{"compound": "cubic platinum(110) deposited on orthorhombic cesium lead bromide (010)", "method": "r2SCAN+rVV10", "remark": "this method failed a lab check: work of separation", "work of separation [J/m²]": 1.39}
{"compound": "cubic actinium(110) deposited on cubic boron arsenide (110), lattice match 3", "method": "r2SCAN+rVV10", "remark": "this method failed a lab check: work of separation", "work of separation [J/m²]": 1.87}
{"compound": "a-Be2Y2O5/gallium nitride interface", "method": "r2SCAN with hybrid band edges", "remark": "a learned potential made the glass", "hole barrier [eV]": 1.49}
{"compound": "Mg2Ir2B", "space_group": "Immm", "method": "r2SCAN", "calculated band gap [eV]": 0.0}
{"compound": "orthorhombic calcium chloride (100) deposited on monoclinic bismuth diselenide (10-1), lattice match 2", "method": "r2SCAN+rVV10", "work of separation [J/m²]": 0.497, "shortest distance across [Å]": 2.82, "interface dipole [eV]": 0.998}
{"compound": "hafnium(0001)/orthorhombic perovskite-type lanthanum scandate (100)", "method": "r2SCAN+rVV10 with HSE06 band edges", "electron barrier [eV]": 1.31}
{"compound": "cubic potassium tantalate (100) grown on tetragonal BST50(110) [perovskite (100)]", "method": "r2SCAN+rVV10 with HSE06 band edges", "valence offset (film less substrate) [eV]": -0.800, "conduction offset (film less substrate) [eV]": -0.676}
{"compound": "film of tantalum on CdZnTe2(001)", "method": "r2SCAN with HSE06 band edges", "remark": "this method failed a lab check: a barrier's change between two contacts on one III–V crystal; this method failed a lab check: a barrier's change between two nitrides or other such compounds on Si or Ge", "electron barrier [eV]": 0.884, "hole barrier [eV]": 0.593}
{"compound": "P-6m2 WC(10-10) on P213 RhSi(100)", "method": "r2SCAN+rVV10", "work of separation [J/m²]": 3.49, "shortest distance across [Å]": 1.96, "contact potential [eV]": 0.755}
{"compound": "a-Ca0.6Si0.4O1.02N0.25/4H-SiC interface", "method": "r2SCAN", "remark": "a learned potential made the glass", "insulator density [g/cm³]": 2.80, "insulator's optical permittivity": 2.98}
{"compound": "α-FeSi2 on BeTe(001)", "method": "r2SCAN with HSE06 band edges", "remark": "this method failed a lab check: a barrier's change between two contacts on one III–V crystal; this method failed a lab check: a barrier's change between two nitrides or other such compounds on Si or Ge", "electron barrier [eV]": 1.78, "hole barrier [eV]": 0.629}
{"compound": "Hf6NiAlSb", "space_group": "No. 108", "system": "(001) slab, no spin", "method": "r2SCAN", "surface energy [J/m²]": 1.5}